Simulation summary

protolysis RuOF4 + (CH3)2NNH2 → RuO(CH3N(CH3)NH)F3 + HF (gas phase)
functional: PBE0-D3(BJ)//ωB97X-D3(BJ)
remark: the same calculation in ωB97M-V missed its lab check on activation energies
Δ‡H at 298 K (singlet PES, referenced to separated reactants): -91.8 kJ/mol